Computed values

When Rb2AgCl (Cmcm) is calculated with r²SCAN, the formation energy from the elements is -1.05 eV/atom. When beta1-Cu3Al (Fm-3m) is calculated with r²SCAN, the formation energy from the elements is -0.18 eV/atom. Experimentally, Cu3Al (phase not stated) has a formation enthalpy of -16.8 kcal/mol (298 K). When GeSiAs2Se2 (Pnna) is calculated with r2SCAN+rVV10, the formation energy from the elements is -0.26 eV/atom. We ran r²SCAN on Cd(BH4)2 (P-4n2) and found that its formation energy from the elements is -0.04 eV/atom.